DFT results

PBE+D3(BJ) gives a 2D sheet of tetragonal ZnSe (P4/nmm) (number of layers: 1) a CBM depth below vacuum of 3.6 eV. As measured, ZnSe (F-43m) has an electron affinity of 4.09 eV (approximate value).

HSE06@PBE gives rhombohedral Ga2O3(11-20) (R-3) (slab thickness = 7.6 Å) a CBM depth below vacuum of 5.5 eV. Measurements on Ga2O3 (C2/m) find an electron affinity of 4 eV.

LDA gives rhombohedral SnGeSTe(11-20) (R3m) (slab thickness = 8.2 Å) a CBM depth below vacuum of 4.3 eV.

vdW-DF-cx predicts that the (010) surface of monoclinic ZrO2 (P21/c) (7.8 Å film) has a CBM depth below vacuum of 1.3 eV. When ZrO2 (phase not stated) is measured, the electron affinity is 2.07 eV.